First-principles data

PaLiNSe in No. 166 by r²SCAN → electron effective mass 4.40 electron masses
Ba5As2OSe in No. 36 by r²SCAN+rVV10 → electron effective mass 0.36 electron masses
Cr2FeFrO8 in No. 147 by r²SCAN+U → electron effective mass 3.00 electron masses
GaLiF4 in No. 65 by r²SCAN → electron effective mass 0.64 electron masses
PtCs2C2 in No. 164 by r²SCAN → electron effective mass 0.37 electron masses
Tl4Ho3PuS8 in R-3m by r²SCAN+rVV10 → electron effective mass 11.00 electron masses
V4O3F9 in No. 1 by r²SCAN+U → electron effective mass 5.50 electron masses
LiK2BO3 in No. 5 by r²SCAN → electron effective mass 0.55 electron masses
C12H16N2O4Se in No. 5 by r²SCAN+rVV10 → electron effective mass 2.30 electron masses
K2H2Se in No. 15 by r²SCAN → electron effective mass 1.10 electron masses
Pb2Br3F in No. 12 by r²SCAN+rVV10 → electron effective mass 0.68 electron masses
Mo4GaTe4Se4 in No. 216 by r²SCAN → electron effective mass 16.00 electron masses
MnSrN2 in No. 64 by r²SCAN → electron effective mass 3.00 electron masses
Tl2LaAcS4 in P2/m by r²SCAN+rVV10 → electron effective mass 1.50 electron masses
C8H8ClNO6 in P-1 by r²SCAN+rVV10 → electron effective mass 3.30 electron masses
BiCaBaI in No. 166 by r²SCAN+rVV10 → electron effective mass 0.58 electron masses
InAg2LiCl6 in No. 146 by r²SCAN → electron effective mass 0.47 electron masses
W3Te2Se4 in No. 156 by r²SCAN+rVV10 → electron effective mass 0.48 electron masses
praseodymium orthotantalate in No. 14 by r²SCAN → electron effective mass 1.30 electron masses
C14H10BrN3 in No. 9 by r²SCAN+rVV10 → electron effective mass 6.70 electron masses
C10H16CoN2O4S4 in P21/c by r²SCAN+rVV10 → electron effective mass 23.00 electron masses
C16H12F3NO4 in No. 2 by r²SCAN+rVV10 → electron effective mass 4.50 electron masses
K3B6O10Br in No. 160 by r²SCAN → electron effective mass 0.52 electron masses
TcRb2I2Cl4 in No. 139 by r²SCAN+rVV10 → electron effective mass 6.80 electron masses
Ca4O5H2 in No. 164 by r²SCAN+rVV10 → electron effective mass 0.91 electron masses
Co2Na5O5 in No. 15 by r²SCAN+U → electron effective mass 26.00 electron masses
LiNaGeSe3 in No. 63 by r²SCAN+rVV10 → electron effective mass 0.25 electron masses
SmPS4 in No. 142 by r²SCAN → electron effective mass 2.00 electron masses
Ga2SrGe2O8 in No. 14 by r²SCAN → electron effective mass 0.42 electron masses
IrNdH6 in No. 166 by r²SCAN → electron effective mass 0.68 electron masses
AgCeNSe in No. 129 by r²SCAN → electron effective mass 7.40 electron masses
Ag2Mn2FeP3O12 in No. 5 by r²SCAN+U → electron effective mass 26.00 electron masses